Simulation summary

[r²SCAN] ordered Ga0.875Al0.125P in R3m, #160, neutral Ga vacancy (site 4 of 7), calculated in a cell of 48 atoms: average outward displacement of the defect's nearest neighbors = -0.131 Å, maximum host-atom displacement = 0.141 Å
[SevenNet-0 (machine-learned potential)] CsPb2F5 in I4/mmm, neutral F vacancy (2-fold site), 32-atom cell, from the pure elements: defect formation enthalpy ΔHf = 4.07 eV
[PBEsol] Pt10GeSi4 in P-1: density of states N(E) averaged over approximately EF ± 0.4 eV = 0.243 states/eV per atom
[HSE06] Sr2MnTeO6(100) slab in I4/m, #87, 5.6 Å thick film (remark: not the ground state): theoretical E_gap = 2.29 eV
[r²SCAN] Ti3WRu2(110) slab in P4/mmm, #123, 6.5 Å thick film: γ_surf = 2.87 J m-2
[PET-OMat-S (machine-learned potential)] TaTi3Ru2Rh2Co4Al4 in Fmm2, #42: polycrystalline transverse sound velocity = 3.132 km s⁻¹, θD from elastic constants = 438.0 K
[LDA] PbBi2S4 in R-3m, #166, nanosheet, 2-layer-thick film: VBM depth below vacuum = 6.23 eV
[PBEsol] GdTi2Ir2 in Fmmm: density of states N(E) averaged over approximately EF ± 0.4 eV = 1.004 states/eV per atom, spin polarisation near the Fermi level = -13.17 %, Hill shear modulus = 35.50 GPa, E_VRH = 98.94 GPa, maximum spin magnetic moment on a single atom = 7.091 μ_B, Hill-averaged Poisson ratio = 0.393
[PBEsol] β-TeO3, Ga dopant on a Te site, site fraction 1/8: net spin magnetisation per cell = 3 μ_B, maximum spin magnetic moment on a single atom = 0.346 μ_B
[HSE03] Sn3Sb2As in I4/mmm, #139: density of states N(E) averaged over approximately EF ± 0.4 eV = 0.404 states/eV per atom
[rMS-RPBEl] Pt2NiSi4 in R-3m, (11-20) surface, 9.4 Å film: E_vac − EF = 4.84 eV
[TM] Sc2Ir in Fd-3m, #227, W dopant on a Sc site (6-fold site), site fraction 1/16: density of states N(E) averaged over approximately EF ± 0.4 eV = 0.809 states/eV per atom